HSE06 + spin-orbit coupling predicts that holes in NaGeTaO5 [No. 15] (remark: The holes are so heavy that they may hop rather than move in bands, which the calculation assumes) has a Seebeck coefficient at 600 K (doping 1e+18 per cm³) of 819 μV/K, a Seebeck coefficient at 600 K (doping 1e+19 per cm³) of 621 μV/K, a Seebeck coefficient at 600 K (doping 1e+20 per cm³) of 422 μV/K and a Seebeck coefficient at 600 K (doping 1e+21 per cm³) of 225 μV/K.

HSE06 + spin-orbit coupling gives holes in AgAl3As2Se2 [No. 115] a Seebeck coefficient at 600 K (doping 1e+18 per cm³) of 676 μV/K, a Seebeck coefficient at 600 K (doping 1e+19 per cm³) of 479 μV/K, a Seebeck coefficient at 600 K (doping 1e+20 per cm³) of 290 μV/K and a Seebeck coefficient at 600 K (doping 1e+21 per cm³) of 125 μV/K.

r2SCAN + spin-orbit coupling gives holes in Cu2GeO3 [No. 44] (remark: The undoped crystal's own electrons and holes change the coefficient by 10 μV/K or more up to 10²⁰ per cm³ at 300 K, up to 10²¹ at 600 K and up to 10²¹ at 900 K, and the second set's often at heavier doping and lower temperature too. Those values, of which some even have their sign reversed, hang on the gap, and on giving electrons and holes the same relaxation time. r2SCAN can close a real gap. HSE06 gives these bands a gap of 1.30 eV) a Seebeck coefficient at 600 K (doping 1e+18 per cm³) of -81 μV/K, a Seebeck coefficient at 600 K (doping 1e+19 per cm³) of -78 μV/K, a Seebeck coefficient at 600 K (doping 1e+20 per cm³) of -28 μV/K and a Seebeck coefficient at 600 K (doping 1e+21 per cm³) of 142 μV/K.

r2SCAN + spin-orbit coupling gives electron transport in Na2ZnAlF7 weberite a Seebeck coefficient at 600 K (doping 1e+18 per cm³) of -508 μV/K, a Seebeck coefficient at 600 K (doping 1e+19 per cm³) of -312 μV/K and a Seebeck coefficient at 600 K (doping 1e+20 per cm³) of -134 μV/K.